| crystal | space group | case | method | bulk modulus [GPa] |
|---|---|---|---|---|
| CsTmCdSe3 | #63 | - | r2SCAN+rVV10 | 29 |
| HfMn3 | #156 | spin polarisation off | r²SCAN | 223 |
| TlSb(PO4)2 | #147 | - | r2SCAN+rVV10 | 38 |
| FeB-type LaSi | #62 | - | r²SCAN | 70 |
| Magnéli phase V6O11 | - | - | r2SCAN+U+rVV10 | 205 |
| KAgMg2F6 | #123 | - | r²SCAN | 85 |
| LiLaSe2 | P21/c | - | r²SCAN | 54 |
| Nb7Ga24Sb | #123 | - | r²SCAN | 123 |
| Pr3Ga5O12 garnet | - | - | r²SCAN | 168 |
| Sc7Sb2Te2 | #44 | - | r2SCAN+rVV10 | 75 |
| V2Cr2C3 | #12 | - | PBEsol | 240 |
| DyHg2Sn | #123 | - | r²SCAN | 67 |
| Fe3GeTe2 | P63/mmc | - | r²SCAN | 39 |
| Li6ZnGa2 | #166 | - | r²SCAN | 35 |
| BaPbO3 | #62 | - | r2SCAN+rVV10 | 86 |
| HfMoSb4 | #8 | - | r²SCAN | 97 |
| Ga2SiTe | #115 | - | r²SCAN | 58 |
| TaMo7 | #71 | - | r²SCAN | 265 |
| LiZn7Ni8O16 | #166 | - | r2SCAN+U | 194 |
| Ag2ZnSnS4 | I-42m | - | r2SCAN+rVV10 | 65 |
| AgCoF6 | #2 | - | r2SCAN+U | 28 |
| CaHg2ZnTe4 | #82 | - | r2SCAN+rVV10 | 39 |
| TlMgF3 | #221 | - | r2SCAN+rVV10 | 84 |
| MnFe2B4 | #71 | - | r²SCAN | 233 |